Computed values

HSE predicts that the beryllium–magnesium complex (Be_Si–Mg_Si) in 4H-silicon carbide (Si(h)–Si(h) pair, M = 1 μB (q = -1), M = 0 μB (q = -2), metastable at q = -2) (remark: the spin is unsure; such energies were too low in their lab check) has a vertical emission energy if radiative (electron capture at charge -1) of 1.60 eV, a vertical photoionization energy (electron release from charge -2) of 2.36 eV, a vertical emission energy if radiative (hole capture at charge -2) of 0.78 eV and a vertical photoionization energy (hole release from charge -1) of 1.54 eV.